Simulation summary

According to DFT (PBEsol), the (100) surface of TiPt4 (Imma) (7.9 Å film) has an E_surf of 2.5 J/m2.
At the DFT (PBEsol) level, the (110) face of Cr1 Rh4 (I4/m, No. 87) (thickness t = 12.6 Å) shows an E_surf of 3.0 J/m2.